With DFT (r2SCAN), we obtain for LaSc₃Al₈ [R3m, no. 160] a lightness in the CIE L*a*b* color space of 83, a CIELAB a* of 0.00, a CIELAB b* of 6 and a C*ab of 6. With DFT (r2SCAN), we obtain for GdCu₄Ag [F4̄3m, no. 216] a lightness in the CIE L*a*b* color space of 80, a CIELAB a* of 2, a CIELAB b* of 3 and a C*ab of 3. With DFT (r2SCAN), we obtain for BaIn₄F₁₂ [Im3̄m, no. 229] a lightness in the CIE L*a*b* color space of 70, a CIELAB a* of 34, a CIELAB b* of 105 and a C*ab of 110. With DFT (r2SCAN), we obtain for La₂Au₄InSn₃ [P4̄m2, no. 115] a lightness in the CIE L*a*b* color space of 79, a CIELAB a* of 3, a CIELAB b* of 1 and a C*ab of 3. Calculations on La₂PtCuSi₄ [Amm2, no. 38] with DFT (r2SCAN) yield a lightness in the CIE L*a*b* color space of 77, a CIELAB a* of -1, a CIELAB b* of 4 and a C*ab of 4. Calculations on LaAuCd [P-62m] with DFT (r2SCAN) yield a lightness in the CIE L*a*b* color space of 81, a CIELAB a* of 1, a CIELAB b* of 9 and a C*ab of 9. With DFT (r2SCAN), we obtain for YHfRh₂ [P4/mmm, no. 123] a lightness in the CIE L*a*b* color space of 70, a CIELAB a* of 8, a CIELAB b* of 8 and a C*ab of 11. Calculations on Ba₂CuAs₂ [C2/m, no. 12] with r2SCAN+rVV10 yield a lightness in the CIE L*a*b* color space of 69, a CIELAB a* of 0.00, a CIELAB b* of 0.00 and a C*ab of 0.00. With DFT (r2SCAN), we obtain for MgPt₅Bi [P4/mmm, no. 123] a lightness in the CIE L*a*b* color space of 85, a CIELAB a* of 0.00, a CIELAB b* of 0.00 and a C*ab of 1. Calculations on GdRu₂SiC [Cmcm, no. 63] with DFT (r2SCAN) yield a lightness in the CIE L*a*b* color space of 75, a CIELAB a* of 1, a CIELAB b* of 1 and a C*ab of 2. With DFT (r2SCAN), we obtain for Sc₄Au₃Zn [R3̄m, no. 166] a lightness in the CIE L*a*b* color space of 68, a CIELAB a* of 5, a CIELAB b* of 5 and a C*ab of 7. With DFT (r2SCAN), we obtain for Ta₄AuC₂P [P6̄m2, no. 187] a lightness in the CIE L*a*b* color space of 78, a CIELAB a* of -1, a CIELAB b* of 7 and a C*ab of 7. With DFT (r2SCAN), we obtain for BaMg₂ZnSi [I4mm, no. 107] a lightness in the CIE L*a*b* color space of 78, a CIELAB a* of 3, a CIELAB b* of 4 and a C*ab of 5. With DFT (r2SCAN), we obtain for Sc3Ga3Al2 [Cmcm] a lightness in the CIE L*a*b* color space of 77, a CIELAB a* of 0.00, a CIELAB b* of 3 and a C*ab of 3. Calculations on Pt₂ZrIn [P6₃/mmc, no. 194] with DFT (r2SCAN) yield a lightness in the CIE L*a*b* color space of 72, a CIELAB a* of -8, a CIELAB b* of -6 and a C*ab of 10. With DFT (r2SCAN), we obtain for Zr3TiN [Pm-3m] a lightness in the CIE L*a*b* color space of 76, a CIELAB a* of 0.00, a CIELAB b* of 2 and a C*ab of 2. With DFT (r2SCAN), we obtain for HfNi₆Sn [P4/mmm, no. 123] a lightness in the CIE L*a*b* color space of 83, a CIELAB a* of 1, a CIELAB b* of 13 and a C*ab of 13. Calculations on TaPt₈Al₂ [C2/m, no. 12] with DFT (r2SCAN) yield a lightness in the CIE L*a*b* color space of 79, a CIELAB a* of 0.00, a CIELAB b* of -1 and a C*ab of 1. Calculations on Cs₂AgPbF₆ [Fm3̄m, no. 225] with DFT (r2SCAN) yield a lightness in the CIE L*a*b* color space of 7, a CIELAB a* of 30, a CIELAB b* of -13 and a C*ab of 33. With DFT (r2SCAN), we obtain for LaPtCuSn₂ [P4/nmm, no. 129] a lightness in the CIE L*a*b* color space of 75, a CIELAB a* of 1, a CIELAB b* of 4 and a C*ab of 4. With DFT (r2SCAN), we obtain for full-Heusler Co₂CrAl a lightness in the CIE L*a*b* color space of 78, a CIELAB a* of -3, a CIELAB b* of -8 and a C*ab of 8. Calculations on YCo2 [P6/mmm] with DFT (r2SCAN) yield a lightness in the CIE L*a*b* color space of 81, a CIELAB a* of -2, a CIELAB b* of 0.00 and a C*ab of 2. With DFT (r2SCAN), we obtain for Mg₂Ir₃Zn₃ [Amm2, no. 38] a lightness in the CIE L*a*b* color space of 77, a CIELAB a* of 1, a CIELAB b* of 4 and a C*ab of 4. Calculations on Sc₈Ge₃PTe₄ [R3̄m, no. 166] with DFT (r2SCAN) yield a lightness in the CIE L*a*b* color space of 69, a CIELAB a* of 5, a CIELAB b* of 0.00 and a C*ab of 5. With DFT (r2SCAN), we obtain for CaMgAg₄Zn₂ [R3̄m, no. 166] a lightness in the CIE L*a*b* color space of 94, a CIELAB a* of -7, a CIELAB b* of 24 and a C*ab of 25. Calculations on Ca₅LaAg₆ [Cmmm, no. 65] with DFT (r2SCAN) yield a lightness in the CIE L*a*b* color space of 80, a CIELAB a* of -8, a CIELAB b* of 2 and a C*ab of 8. With DFT (r2SCAN), we obtain for BaCaCuGeSi₂ [Fmmm, no. 69] a lightness in the CIE L*a*b* color space of 71, a CIELAB a* of -3, a CIELAB b* of 0.00 and a C*ab of 3. Calculations on CoNi₂ [Cmcm, no. 63] with DFT (r2SCAN) yield a lightness in the CIE L*a*b* color space of 85, a CIELAB a* of 0.00, a CIELAB b* of -1 and a C*ab of 1. Calculations on Y₂PtGe [P2₁/m, no. 11] with DFT (r2SCAN) yield a lightness in the CIE L*a*b* color space of 77, a CIELAB a* of -3, a CIELAB b* of 10 and a C*ab of 11. Calculations on Ca₂Au₃Ga [Fmmm, no. 69] with DFT (r2SCAN) yield a lightness in the CIE L*a*b* color space of 79, a CIELAB a* of 1, a CIELAB b* of -2 and a C*ab of 2. Calculations on SrRhCuIn [R3m, no. 160] with DFT (r2SCAN) yield a lightness in the CIE L*a*b* color space of 77, a CIELAB a* of 0.00, a CIELAB b* of 4 and a C*ab of 4. Calculations on ScPtCuAu [I4̄m2, no. 119] with DFT (r2SCAN) yield a lightness in the CIE L*a*b* color space of 80, a CIELAB a* of -3, a CIELAB b* of 4 and a C*ab of 5.